With r²SCAN+rVV10, we obtain for IrTb6Br10 (P-1, no. 2) an opposite-spin valence band edge below the VBM of 0.07 eV and a spin splitting between the conduction band edges of 0.83 eV.